Calculated properties

1. substrate-free MoS₂ monolayer with sulfur vacancies on 1/16 of its top-face S sites and adsorbed O₃, coverage 0.72 per nm², reacted: split into O (on Mo) and O2 (unbound), 1 O-O bond opened: rev-vdW-DF2//r2SCAN+rVV10 (remark: not checked against measurements; other products may be lower) reactive adsorption energy from the gas (negative if exothermic) -5.67 eV
2. the aqueous cleavage of the Ta-N bond of TaO(OH)2-NHTaO(OH)2 (a cluster model of the oxidised surface of a nitride of Ta) by acid hydrolysis with H3O⁺, 3 further explicit waters, etchant at 1 mol/L, hydrolysis: r2SCAN-D4/SMD//B3LYP-D4 (remark: this method missed its lab check; the change with temperature is unreliable; the metal has fewer neighbors than in many solids, so may react far more easily than its film; the metal may hold too few waters; ωB97M-V's barriers on metals are below measured ones; forms with a further bridge, which can be much lower, were left out) log10 of the Eyring rate per bond in s⁻¹ (80 °C, 1 mol/L of etchant) 6.9, log10 of the Eyring rate per bond in s⁻¹ (160 °C, 1 mol/L of etchant) 8.1
3. the gas-phase ion-pair formation e⁻ + NbF5(C2H4) → NbF5⁻ + C2H4⁺ + e⁻: r2SCAN-D4//ωB97X-D3(BJ) (remark: not checked against measurements) thermochemical threshold energy at 0 K 8.99 eV
4. porous organosilicate glass (SiCOH) with two methyl groups to three Si (modelled as Si27C18O45H54), reaction Si-CH3 + HCl → Si-Cl + CH4 of one molecule with one Si-CH3 bond, at one 1.84 Å bond picked for a low product, with the attacked Si bonded to 3 O and 1 C, and the leaving C to 3 H and 1 Si at angles of 110°, 111° and 111° to the bond: PBE0-D3(BJ) on r2SCAN+rVV10 geometries (remark: not checked against measurements; the glass is a bond-switching model) energy of the molecule beside the bond before it reacts (relative to the free gas and the empty glass) -0.43 eV
5. amorphous InGaZnO4 of low density (5.53 g/cm³), O atom (of a hydroxyl; neighbours Ga at 1.93 Å (which has 4 O), Zn at 2.03 Å (5 O); H at 0.968 Å; 0.97 Å from the defect) at interstitial H (charge -1; as a hydroxyl; nearest metals Ga at 2.4 Å, Zn at 2.5 Å, In at 3.1 Å, Ga at 3.4 Å and Zn at 3.6 Å): HSE06 on r2SCAN geometries (remark: such values missed their lab check; a learned potential made the glass; metals trap two of the electrons, and in HSE06 such forms are almost never as stable as charge +1; includes a lasting rearrangement of the glass) quadrupole coupling C_Q of ¹⁷O -6.74 MHz, field-gradient asymmetry η 0.59
6. (2×1)-reconstructed Si₀.₅Ge₀.₅(100) surface with each dimer atom terminated by one hydrogen atom, etch step (*Ge)2Si(OH)2 + H2O(g) + H2O(g) → (*Ge)Si(OH)3 + *GeH + H2O(g) (H2O breaking the Si-Ge back bond, with a second H2O as the proton's relay; once the site has reacted with 1 H2O), at the Si that starts bonded to O at 1.64, O at 1.65, Ge at 2.38 and Ge at 2.39 Å, whose 2.38 Å bond breaks, 1.22 nm² cell: r2SCAN+rVV10 (remark: one random arrangement of the alloy; the saddle covers only part of the step) zero-point correction to the activation barrier (from the adsorbed state) -0.04 eV, zero-point correction to the transition-state energy (relative to the separated reactants) 0.17 eV
7. Si₂* dissociation into 2 Si* on the Al/Rh-terminated RhAl(110) surface: harmonic transition-state theory on RPBE//rev-vdW-DF2 log10 of the backward rate constant in s⁻¹ (300 °C, per site at unit coverages) 11.5
8. reaction Ru(CH3)Cp(CO)2(g) + chd(g) → Ru(s) + C6H6(g) + CpH(g) + 2 CO(g) + CH4(g), chd: 1,3-cyclohexadiene: rev-vdW-DF2 (remark: this method missed its lab check, putting depositions too far uphill) electronic reaction energy 0.77 eV, reaction free energy with each gas at 1 bar (200 °C) -1.40 eV, reaction free energy with each gas at 1 bar (300 °C) -1.81 eV, reaction free energy with each gas at 1 bar (400 °C) -2.21 eV
9. BuPO3H2 adsorbed on bare β-Mo2N(001), coverage 0.69 per nm², intact: r2SCAN+rVV10 (remark: partly dissociated, with a bond stretched by over 18%; the surface is metastable, as it has a lower form; at best metastable, as a reacted form is lower in r2SCAN+rVV10) shortest bond from adsorbate P to surface Mo 2.63 Å, shortest bond from adsorbate O to surface Mo 2.06 Å, largest change in P-O bond length on adsorption 0.323 Å, largest change in P-C bond length on adsorption 0.049 Å
10. α-quartz SiO₂ (space group P3₂21), N-on-O substitution, charge +1, spin 1, about C1 symmetry, nucleus: O with 2 Si at 1.58 to 1.63 Å, 2.66 Å from the atom with the most spin: DFT-HSE06 (remark: HSE06, which gave the structure, may spread the hole too far) isotropic ¹⁷O hyperfine coupling a -3.63 MHz, axial ¹⁷O hyperfine coupling b (A∥ = a + 2b) -2.43 MHz, quadrupole coupling eQVzz/h of ¹⁷O -5.03 MHz, field-gradient asymmetry η 0.21, net spin on the atom (in its Voronoi cell) 0.028 electrons, net s spin on the atom (in its PAW sphere) 0.001 electrons
11. NbF₄(OH₂) + F⁺ + 2e⁻ channel in the electron ionization of gas-phase NbF₅(OH₂): ωB97M-V//ωB97X-D3(BJ) (remark: not checked against measurements) thermochemical threshold energy at 0 K 22.74 eV
12. gaseous P(O)H2, name: dihydridooxophosphorus: ωB97M-V//ωB97X-D3(BJ) O 2p share of the extra electron's orbital in the relaxed anion 46 %, P 3p share of the extra electron's orbital in the relaxed anion 28 %, P 3s share of the extra electron's orbital in the relaxed anion 11 %, H 1s share of the extra electron's orbital in the relaxed anion 10 %, share of the extra electron's orbital in the relaxed anion that lies outside the free atoms' occupied shells 5 %, root-mean-square radius of the extra electron's orbital in the relaxed anion 1.7 Å
13. Rh (space group Fm-3m), C migration by the interstitial mechanism: r2SCAN+rVV10 + harmonic transition-state theory on rescaled r2SCAN geometries and vibrations (remark: the same calculation in r2SCAN missed its lab check on diffusivities) log10 of the diffusivity in m²/s (100 °C) -28.9, log10 of the diffusivity in m²/s (400 °C) -18.8, log10 of the diffusivity in m²/s (800 °C) -14.1, activation energy of diffusion (Arrhenius slope at 400 °C) 1.69 eV, log10 of the diffusion prefactor D0 in m²/s (400 °C) -6.2
14. gas-phase reaction SiCl₂BrI⁻ → SiCl₂Br + I⁻: ωB97M-V//ωB97X-D3(BJ) (remark: not checked against measurements) dissociation energy at 0 K 1.43 eV
15. AlN (wurtzite), Sc content 50% of cation sites, stress-free, one quasi-random Al24Sc24N48 cell, lowest unconstrained path found for polarization reversal in 48 formula units: r2SCAN+rVV10 (remark: the saddle is unconfirmed) volume per cation site (at the transition state) 23.13 Å³, c/a ratio (at the transition state) 1.267, calculated band gap (at the transition state) 1.49 eV
16. two-atom system of uncharged In and Re in free space, lowest electronic state found, spin-unrestricted: scalar-relativistic Hartree-Fock (remark: unlike r2SCAN's) net number of unpaired spins (0.7 Å apart) 2, net number of unpaired spins (0.8 Å apart) 2, net number of unpaired spins (1.3 Å apart) 2, net number of unpaired spins (1.5 Å apart) 4, net number of unpaired spins (1.6 Å apart) 4
17. gaseous Al(OMe)2⁺, singlet, cation of: dimethoxoaluminium: ωB97X-D3(BJ) zero-point energy 2.328 eV
18. Nb (space group Im3̄m), Ru solute–vacancy exchange jump into a neighboring Nb site, 2.86 Å jump with fractional vector 0.5, 0.5, 0.5: RPBE + a wind-force scattering model (remark: the same calculation in r2SCAN missed its lab check; its sign is often wrong in transition metals) electron-wind coefficient K, the wind's effective charge times the resistivity (negative if pushed along the electron flow) (current along the jump) 101 μΩ cm
19. bare Ru(0001) versus amorphous SiO2 with 4.1 OH per nm², initial uptake of tricarbonyl(trimethylenemethane)ruthenium after the inhibitor 1-hexyne (100 Pa; a full layer wherever it stays), precursor at 10 Pa: transition-state theory on r2SCAN+rVV10 (no better than guessing on published processes) (remark: this method missed its lab check on sticking probabilities; first steps on ideal surfaces, not a film's selectivity; one patch of a glass that a learned potential made; the limits are for a further step that takes 1 s or no time; the reference surface relaxed to a lower form; the slab has a lower form; this approach missed its lab check on selectivity; uptake on Ru(0001) may be too low) lower limit of log10 of the uptake rate on Ru(0001) over that on SiO2 (250 °C) -71.6, lower limit of log10 of the uptake rate on Ru(0001) over that on SiO2 (350 °C) -60.0, upper limit of log10 of the uptake rate on Ru(0001) over that on SiO2 (250 °C) -70.1, upper limit of log10 of the uptake rate on Ru(0001) over that on SiO2 (350 °C) -56.7
20. gaseous BH(NEt2), name: (diethylamido)hydridoboron: PBE0-D3(BJ)//ωB97X-D3(BJ) (remark: not checked against measurements; the ion is at best metastable) adiabatic electron affinity -0.21 eV, anion vertical detachment energy 0.05 eV
21. the reaction Al(CH3)Br* → Al(CH3)* + Br* on Mo(111): optB88-vdW//rev-vdW-DF2 (remark: the same calculation in rev-vdW-DF2 missed its lab check) activation barrier from the adsorbed reactant 0.11 eV
22. anatase TiO2 with 1 Ba for Ti and 2 Ta for Ti in 16 formula units, lowest arrangement found, stress-free, space group P1: r2SCAN+rVV10 (remark: not checked against measurements) effective coordination number of Ta 5.8, largest displacement of Ta from its ideal site 0.27 Å, mean bond length of Ba 2.521 Å, shortest bond of Ba 2.456 Å, effective coordination number of Ba 5.9, largest displacement of Ba from its ideal site 0.47 Å
23. SiMe3(NHSiMe3) adsorbed on Si(111), with one CH3 on each top Si atom, coverage 0.87 per nm², intact: r2SCAN+rVV10 shortest nonbonded distance from adsorbate H to surface H 2.41 Å
24. gas-phase dissociation GaMe3(AsH3) → GaMe2(AsH3) + CH3: PBE0-D3(BJ)//ωB97X-D3(BJ) (remark: not checked against measurements) bond dissociation energy at 0 K 3.13 eV